A surface O atom (bonded to 4 Mg, and to W of the adsorbate; 0.5 Å above the adsorbate-free surface's top heavy atom) beside intact adsorbed W(NtBu)2(NMe2)2 on clean MgO(100) surface (coverage = 0.57/nm2) was studied in r²SCAN+rVV10, where its O-Mg bond length (min) equals 2.18 Å, its d_max(O–Mg) equals 2.31 Å and its interatomic distance of the O-W bond (substrate to adsorbate) equals 2.12 Å.